DFT results

WC run on rhombohedral In3GaSbP3 [No. 160] finished: mixing energy relative to In4SbP3 and Ga4SbP3 in the P-43m structure = 11.45 meV atom⁻¹